Simulation summary

PET-MAD scaled to r2SCAN+rVV10, in a cluster expansion on structures that the potential relaxed and DFT didn't gives Ac2SnTe4Se3 (No. 40) (pair: Se Te) (remark: or higher) a temperature of full disorder by a learned potential's cluster expansion, scaled to DFT of 4000 K.